DFT results

FLiO3S in C2/m, #12, biaxial ε_∥ = -0.75%, (001) plane by DD-RSH-CAM => calculated energy band gap 12.07 eV
Ga2In2SeTe5 in Cm, #8 by HSE06+D3(BJ) => calculated energy band gap 1.05 eV
InN2Sc in R-3m, #166 by PBEsol => elastic constant C13 101.6 GPa, elastic constant C33 358.1 GPa, elastic constant C44 85.69 GPa, polycrystalline Poisson's ratio ν (Hill average) 0.263, isotropic aggregate V_P 7.219 km/s, transverse acoustic velocity v_T in polycrystalline form 4.095 km/s
F3NSr3 in P21/m, #11 by HSE06 (remark: without LO-TO splitting) => ω_max(Γ) 443 cm^-1